DFT results

At the Tersoff (force field) level, wurtzite Si0.5Ge0.5 (space group P63mc) (uniaxial strain ε = +2% along [1-100]) shows a minimum optical phonon frequency ω_min at the Γ point (imaginary modes negative) of 123.4 1/cm.

According to PBEsol, SnSi3O8 (space group Immm) (remark: doubtful: two programs disagree under PBEsol) has a minimum optical phonon frequency ω_min at the Γ point (imaginary modes negative) of 94.45 1/cm.